DFT results

We ran PBEsol on beta-quartz SiO$_{2}$ ([1$\bar{1}$00] axis strained uniaxially by -0.75%) and found that its lattice constant a is 5.059 angstrom, its cell parameter along the c axis is 5.588 angstrom, its calculated density is 2.407 g cm⁻³, its average nearest-neighbor distance is 1.616 angstrom, its smallest first-neighbour distance of silicon is 1.616 angstrom and its maximum first-shell Si–neighbour separation r$_{max}$ is 1.617 angstrom. When unstrained SiO2 (β-quartz, P6222) is measured, the density is 2.53 g/cm³ (high-temperature phase). When unstrained SiO2 (β-quartz, P6422) is measured, a = 5, c = 5.46 Å.

We ran HSE06 on kesterite-type Cu$_{2}$ZnGeTe$_{4}$ and found that its calculated smallest direct gap is 0.688 eV.

We ran PBEsol on Co3PdMn2 in P3m1 (+2.25% shear strain between [0001] and [11-20]) and found that its average nearest-neighbor distance is 2.415 angstrom, its smallest first-neighbour distance of palladium is 2.515 angstrom and its maximum first-shell Pd–neighbour separation r$_{max}$ is 2.666 angstrom.

When AgF2 in P42/mnm is calculated with revPBE (remark: doubtful: it includes the strain energy of another functional's geometry), the energy difference ΔE with respect to the P21/c phase is 23.55 meV/atom.

When CuMg in Pm$\bar{3}$m (shear strain of +1.5% between the [001] and [110] directions) is calculated with PET-OMat-S (machine-learned potential), the lowest optical-branch frequency at the BZ center (negative for an imaginary mode) is 228.3 cm⁻¹.

We ran PBE on orthorhombic NiGe in Pnma (under biaxial strain of -2.4% in the (001) plane) and found that its density of electronic states g(E) within roughly 0.2 eV on either side of the Fermi level is 0.376 states/eV per atom, its strain energy is 10.16 meV/atom and its mean in-plane normal stress in the tension-positive convention is -4.874 GPa.

We ran optB88-vdW on Au$_{3}$Sb in P$\bar{6}$m2 (remark: doubtful) and found that its Fermi velocity averaged over the Fermi surface is 9.657 10⁵ m/s.

When DyPtBi in F$\bar{4}$3m is calculated with PBEsol (remark: not the ground state), the density of electronic states g(E) within roughly 0.2 eV on either side of the Fermi level is 2.933 states/eV per atom, the Fermi velocity averaged over the Fermi surface is 0.525 10⁵ m/s, the electron spin polarization in an energy window around E$_{F}$ is -92.82 % and the maximum atom-resolved spin moment is 4.760 μB.